First-principles data

- Sn<sub>5</sub>Te<sub>6</sub> (space group R-3m): DFT (r2SCAN) bulk modulus 29 GPa
- Ti5N2 (space group C2/c): DFT (r2SCAN) bulk modulus 183 GPa
- α-AgF2 (space group Pbca): r²SCAN+rVV10 E<sub>f</sub> -1.34 eV/atom [lab value: formation enthalpy = -360 kJ/mol (298 K)]
- ZrHf<sub>2</sub>LuC<sub>2</sub>N<sub>2</sub>(001) surface (space group Pmma), slab: large: RPBE DFT (RPBE) adsorption energy for H* 0.51 eV
- AuAgRaGeS<sub>4</sub> (space group P2<sub>1</sub>): hybrid DFT (HSE06) p-type Fermi surface complexity factor calculated with the HSE06 hybrid functional 1.1, smallest principal hole effective mass (HSE06) 0.38 m_e, maximum effective mass of holes over all directions with the HSE06 hybrid functional 0.87 m_e, smallest HSE06-calculated vertical energy distance from the hole band to the next band near the VB edge 0.23 eV, assured N<sub>v</sub>*K* for holes (HSE06) 1.1, assured hole density-of-states effective mass (HSE06) 0.61 m_e
- AuTa<sub>48</sub>Ge<sub>15</sub> (space group P1): DFT (r2SCAN) E<sub>f</sub> -0.30 eV/atom
- BaMgI4 (space group I41/a), (105) surface: r²SCAN+rVV10 specific surface energy 0.27 J m⁻²
- NiAgO<sub>2</sub> (space group P2<sub>1</sub>/m): DFT (r2SCAN) density 7.19 g/cc, E<sub>coh</sub> 4.05 eV/atom, Fermi-level density of states 0.048 per eV per atom
- Ce2ThCmO8 (space group P4/mmm): hybrid DFT (HSE06) computed energy band gap 1.59 eV
- TeO<sub>2</sub> (space group P2<sub>1</sub>/c): r²SCAN+rVV10 weighted surface energy of the Wulff shape 0.43 J m⁻², Wulff area fraction of the main facet family 36 %, ECS flatness 1.06, degree of elongation of the equilibrium particle shape 1.25, sphericity Ψ of the equilibrium particle shape 0.90, formation energy of a 5-nanometer particle -1.039 eV/atom
- VTi<sub>2</sub>O<sub>4</sub> (space group Imma): DFT (r2SCAN) maximum atomic magnetic moment μ<sub>max</sub> 2.01 μB, saturation magnetization 0.15 T, magnitude of the spin polarization at the Fermi level 100 %
- Bi<sub>2</sub>Hf<sub>4</sub>P<sub>3</sub> (space group P6<sub>3</sub>/mmc): r²SCAN+D4 density 10.25 g/cc, Fermi-level density of states 0.218 per eV per atom
- Os<sub>2</sub>HfSc(331) surface (space group Fm-3m): DFT (PBEsol) specific surface energy 2.84 J m⁻²
- V<sub>7</sub>NbAg<sub>7</sub>GdO<sub>8</sub>F<sub>32</sub> (space group P1): DFT (r2SCAN) E<sub>f</sub> -2.65 eV/atom
- Sc<sub>10</sub>C<sub>3</sub>O<sub>8</sub> (space group P-1): DFT (r2SCAN) volume 11.9 Å³ per atom
- MgSiSe<sub>3</sub> (space group Cmc2<sub>1</sub>): hybrid DFT (HSE06) computed smallest direct band-gap energy E<sub>g</sub>,dir 2.06 eV, computed band gap with SOC 2.01 eV
- K4MgBr6 (space group R-3c): TDDFT on the F centre (PBE0, in an embedded cluster) TDDFT ⟨E<sub>abs</sub>⟩ of the F center 2.61 eV, TDDFT transition energy of the lowest F-center sub-band 2.29 eV, splitting of the F-center band components at the TD-DFT level 0.59 eV
- TaTi<sub>3</sub>KSi<sub>6</sub>As<sub>2</sub> (space group Amm2): DFT (r2SCAN) E<sub>f</sub> -0.57 eV/atom
- GaGdO<sub>3</sub> (space group Pnma): hybrid DFT (HSE06) computed smallest direct band-gap energy E<sub>g</sub>,dir 5.67 eV
- Ni8Cu3ZnGa2Ge5 (space group Pm), (001) surface: DFT (r2SCAN) E<sub>ads</sub>(H) from r2SCAN -0.55 eV, CH<sub>3</sub> adsorption energy (r2SCAN) 0.56 eV, r²SCAN adsorption energy difference ΔE_H − ΔE_CH<sub>3</sub> -1.11 eV
- Y<sub>2</sub>SrSi<sub>3</sub>O<sub>10</sub> (space group P-1): hybrid DFT (HSE06) computed smallest direct band-gap energy E<sub>g</sub>,dir 6.95 eV, computed band gap with SOC 6.82 eV
- InRbAsTe (space group Cmcm): hybrid DFT (HSE06) computed smallest direct band-gap energy E<sub>g</sub>,dir 1.63 eV
- BiAgBa<sub>2</sub> (space group Fm-3m): r²SCAN+rVV10 E<sub>f</sub> -0.79 eV/atom
- MgO: r²SCAN+rVV10 effective mass of electrons 0.38 m_e
- Al<sub>2</sub>PI<sub>2</sub>Br (space group I-4): PBE0 magnetization M 0.00 μ_B/atom
- WAgO<sub>3</sub> (space group Pm-3m): DFT (r2SCAN) volume 11.8 Å³ per atom
- SnGe<sub>2</sub>(01-11) surface (space group P-3m1): DFT (r2SCAN) work function φ 4.50 eV
- InAuMg(210) surface (space group F-43m): DFT (PBEsol) specific surface energy 0.93 J m⁻²
- MgCaSbBr (space group P6<sub>3</sub>mc): r²SCAN+rVV10 density 3.57 g/cc, energy above the convex hull of competing phases 86 meV atom⁻¹, E<sub>coh</sub> 3.40 eV/atom
- CsHf2Ti4GaSi9Te2 (space group P-4m2): r²SCAN+rVV10 bulk modulus 98 GPa
- TaHf<sub>3</sub>Si<sub>4</sub>As<sub>4</sub> (space group P4mm): DFT (r2SCAN) computed energy band gap 0.00 eV
- YbBaS<sub>2</sub> (space group R-3m): r²SCAN+rVV10 volume 26.3 Å³ per atom